First-principles data

amorphous InGaZnO4 of low density (5.53 g/cm³), O atom (bonded to 2 Ga and 1 Zn; 3.26 Å from the defect) at an O vacancy (charge +2; the missing O was bonded to 1 In, 2 Ga and 1 Zn; nearest metals In at 2.4 Å, Ga at 2.5 Å, Zn at 2.5 Å, Ga at 2.7 Å and Ga at 3.3 Å) | LAK on r2SCAN geometries (remark: such values missed their lab check; a learned potential made the glass) | ¹⁷O QCC (C_Q): 5.24 MHz